DFT results

Formula, System, Theory, Remark, Nuclear quadrupole coupling constant C_Q of ²H [MHz], Asymmetry ηQ of the quadrupole coupling tensor
InGaZnO4 in a low-density amorphous state at 4.75 g/cm³, "H atom (of a hydroxyl; nearest O at 0.973 and 2.42 Å; its O has Zn at 2.21 Å (which has 4 O), In at 2.26 Å (6 O), In at 2.43 Å (6 O)) at interstitial H (charge +1; as a hydroxyl; nearest metals Zn at 2.6 Å, In at 2.6 Å, In at 2.7 Å, Ga at 3.3 Å and Ga at 3.6 Å)", HSE06 on r²SCAN geometries, "such values missed their lab check, which had only other elements; a learned potential made the glass; includes a lasting rearrangement of the glass", 0.285, 0.02